With r²SCAN0, we obtain for K2LiScBr6 (I4/m) (+0.75% biaxial strain in the (001) plane) a theoretical band gap of 5.58 eV.
With r²SCAN, we obtain for monoclinic BaCaSeTe (P2/m, No. 10) (Pm configuration, 67% heteroatomic pairs) a theoretical band gap of 2.01 eV.
With HSE, we obtain for tetragonal intermetallic CeSn (I4₁/amd, No. 141) a theoretical band gap of 0.00 eV.
Calculations on orthorhombic Na₃PuO₄ (sodium plutonium oxide) (Fmmm, No. 69) (biaxially strained by +1.2% in the (001) plane) with r²SCAN yield a theoretical band gap of 0.52 eV.
Calculations on cubic BaSrZrMnO₆ (F4̄3m, No. 216) (magnetic moments in a 120° spiral) with HSE yield a theoretical band gap of 3.63 eV.
With rVV10, we obtain for monoclinic C₁₀H₂I₂O₂S₂ (P2₁/c, No. 14) a theoretical band gap of 0.84 eV.
Calculations on tetragonal intermetallic TiCoCu (I4mm, No. 107) (at 2.5 GPa) with TM yield a theoretical band gap of 0.00 eV.
Calculations on tetragonal GaN (gallium nitride) (P4₂/mnm, No. 136) with HSE yield a theoretical band gap of 3.22 eV. When GaN (adamantine) is measured, the band gap is 3.4 eV (300 K).
Calculations on monoclinic CaGe₂O₅ (sheared by +5.4% between the [100] and [010] axes) with WC yield a theoretical band gap of 2.61 eV.
Calculations on tetragonal intermetallic PtNi₂Ga (I4̄m2, No. 119) (at 2.5 GPa) with GGA-PBEsol yield a theoretical band gap of 0.00 eV.
Calculations on rhombohedral intermetallic Sc₄PtCo₂Ga (R3̄m, No. 166) with HSE12s yield a theoretical band gap of 0.00 eV.
With HSE, we obtain for monoclinic In₂BiSb (indium bismuth antimonide) (P2₁/m, No. 11) (biaxially strained by +1.5% in the (100) plane) a theoretical band gap of 0.00 eV.